Compound; Space group; System; Theory; Result
Al₂InGaTeSe₃; Cm, #8; freestanding sheet, 4 ML; MACE-MPA-0+D3(BJ) (machine-learned potential); cleaving energy 0.26 J/m²
(101̄0)-oriented NiAs-type SnCu surface; -; thickness t = 7.1 Å; PBEsol; computed band-gap energy 0.00 eV